Simulation summary

Task: estimate the DFT (r2SCAN) result for B1 aluminium nitride.
Answer: calculated VBM–CBM gap 5.56 eV
As measured, AlN (phase not stated) has a band gap of 6.28 eV (5 K, direct, optical absorption).

Q: What does DFT (r2SCAN) give for tetragonal TaPd in P4/nmm, no. 129 (+1.5% (001) biaxial strain)?
A: The calculated VBM–CBM gap is 0.00 eV.

Q: What does r2SCANh give for monoclinic Hf$_{3}$TeS$_{2}$H$_{3}$Br$_{3}$ in Cm, no. 8?
A: The calculated VBM–CBM gap is 2.71 eV.

Task: estimate the hybrid DFT (HSE06) result for tetragonal Sc$_{4}$Co in I4/m, no. 87 (+1% (100) biaxial strain).
Answer: calculated VBM–CBM gap 0.00 eV

Task: estimate the DFT (r2SCAN) result for hexagonal BaCuSi in P$\bar{6}$m2, no. 187.
Answer: calculated VBM–CBM gap 0.00 eV

Task: estimate the vdW-DF2 result for Rh3CuGa2 in P-3m1.
Answer: calculated VBM–CBM gap 0.00 eV

Task: estimate the hybrid DFT (HSE06) result for monoclinic ScInW$_{2}$N$_{6}$ in Pm, no. 6.
Answer: calculated VBM–CBM gap 2.42 eV

Q: What does HLE17 give for tetragonal Sc$_{4}$NiIr$_{3}$ in I4/mmm, no. 139?
A: The calculated VBM–CBM gap is 0.00 eV.